First-principles data

When the band of the Ga-O stretch of OH bonded to Ga (mixed with the motion of the slab's own bonds; 6 modes per cell) on GaAs(110) surface with each top-layer Ga capped by one OH and each top-layer As by one H (cell area 1.4 nm²) is calculated with r²SCAN+rVV10, the harmonic wave number of the lowest-energy mode in the band is 618 1/cm and the upper end of the band's harmonic frequency range is 632 1/cm.
We ran HSE06-D3(BJ)//r²SCAN+rVV10 on the reaction ZnCl2* + NMe3(g) → ZnCl2(NMe3)* at a top Zn atom (originally bonded to 3 O) on bare wurtzite ZnO(10-10) (1.34 nm² cell) (remark: not checked against measurements; a state may be metastable) and found that its reaction energy of the ligand's uptake is -1.20 eV.
We ran ωB97M-V//PBE0-D3(BJ) on the gas-phase reaction SiMe2(NMe2)2 → SiHMe2(NMe2) + MeN=CH2 (remark: not checked against measurements) and found that its reaction enthalpy at 298 K is 163.3 kJ mol⁻¹, its G(products) − G(reactants) at 298 K and 1 bar is 108 kJ mol⁻¹, its G(products) − G(reactants) at 500 K and 1 bar is 70 kJ mol⁻¹ and its G(products) − G(reactants) at 700 K and 1 bar is 32 kJ mol⁻¹.
We ran RPBE ΔSCF on r²SCAN+rVV10 geometries on a surface Si atom (bonded to 4 Ni and Si, and to O of the adsorbate; level with the adsorbate-free surface's top heavy atom) beside intact adsorbed iPrOH on bare NiSi(010), in the setting Pnma, whose b is the shortest axis (coverage 0.89 per nm²) (remark: its lab check passed, but had no case like this; the thin slab distorts; the surface is metastable, as it has a lower form) and found that its Fermi-referenced Si 2p3/2 XPS binding energy calibrated to a single measured peak is 100.08 eV and its binding energy offset of the silicon 2p3/2 photoemission peak from the substrate's own peak is 0.41 eV.
When the gas-phase reaction Ir(MeCp)(CO)2 + H2 → IrH(CO)2 + MeCpH is calculated with ωB97M-V//PBE0-D3(BJ) (remark: not checked against measurements; the saddle lies below the separated products; oxidative addition wasn't searched), the Δ‡H (one step, 298 K, from separated reactants) is 163.4 kJ mol⁻¹, the one-step free-energy barrier at T = 298 K and p = 1 bar, measured from the isolated reactants is 200 kJ mol⁻¹, the one-step free-energy barrier at T = 500 K and p = 1 bar, measured from the isolated reactants is 225 kJ mol⁻¹ and the one-step free-energy barrier at T = 700 K and p = 1 bar, measured from the isolated reactants is 252 kJ mol⁻¹.
We ran HSE06 on r²SCAN+rVV10 geometries on Ge-doped antipolar orthorhombic Pbca Hf₀.₅Zr₀.₅O₂ with 6.25% of the cation sites occupied by Ge (film constrained in plane to the (001) net of the polar phase, biaxially strained by +1%, own lowest-energy orientation, alloy modeled by one Hf₁₅Zr₁₅Ge₂O₆₄ SQS) (remark: not checked against measurements) and found that its E_HOMO − E_HOMO(polar Pca2_1 film), anion-aligned is 0.14 eV and its conduction band minimum relative to that of the polar Pca21 film (aligned at the anions) is -0.51 eV.
We ran HSE06 on r²SCAN+rVV10 geometries on Ti-doped orthorhombic Pbcn Hf₀.₅Zr₀.₅O₂ with 12.5% of cation sites doped (cell and ions relaxed to zero stress, single Hf₁₄Zr₁₄Ti₄O₆₄ SQS cell) (remark: not checked against measurements) and found that its top of the occupied states relative to that of the polar Pca2_1 phase, anion-aligned is -0.37 eV and its ΔEC relative to the polar Pca21 phase (aligned at the anions) is 0.11 eV.
When the gas-phase dissociative electron attachment e⁻ + InH2(NMe3) → InH2⁻ + NMe3 is calculated with ωB97M-V//ωB97X-D3(BJ) (remark: not checked against measurements), the 0 K thermochemical threshold energy is -0.59 eV.